Simulation summary

1. Mg6Nb5O17(PO4) (Cm): r2SCANh ρ 3.78 g/cm3, energy relative to competing phases 71 meV atom⁻¹
2. Ag₇V₈O₂₄ (P1): DFT (r2SCAN) ρ 5.21 g/cm3, atomisation energy per atom 5.09 eV atom⁻¹, total density of states (TDOS) at E_F 0.175 per eV per atom
3. NaGaTe₂ (I-42d): r2SCAN+rVV10 ρ 4.39 g/cm3, energy relative to competing phases 19 meV atom⁻¹, atomisation energy per atom 2.98 eV atom⁻¹
4. Pd₆B (C2/c): DFT (r2SCAN) ρ 10.99 g/cm3, energy relative to competing phases -5 meV atom⁻¹, atomisation energy per atom 4.60 eV atom⁻¹, total density of states (TDOS) at E_F 0.55 per eV per atom
5. NaYRu₃Si₃ (P4/nmm): DFT (r2SCAN) ρ 5.91 g/cm3, energy relative to competing phases 20 meV atom⁻¹, atomisation energy per atom 5.51 eV atom⁻¹, total density of states (TDOS) at E_F 0.24 per eV per atom
6. TaWC (P4/nmm): DFT (r2SCAN) ρ 16.10 g/cm3, atomisation energy per atom 8.26 eV atom⁻¹, total density of states (TDOS) at E_F 0.49 per eV per atom
7. Sm₄Re₃Al₅ (P2₁): DFT (r2SCAN) ρ 8.99 g/cm3, energy relative to competing phases 40 meV atom⁻¹, total density of states (TDOS) at E_F 0.66 per eV per atom
8. K₂ZnZrSeS₃ (Cm): DFT (r2SCAN) ρ 3.50 g/cm3, energy relative to competing phases 32 meV atom⁻¹